DFT results

1. PdP$_{2}$ (palladium diphosphide) (space group C2/c), (001) facet, slab thickness = 9.9 Å: PET-OMat-S (machine-learned potential) surface energy 1.39 J/m2
2. In2Ga3As5 (space group C2), (100) surface, 9.2 Å film: PBEsol electron affinity 4.00 eV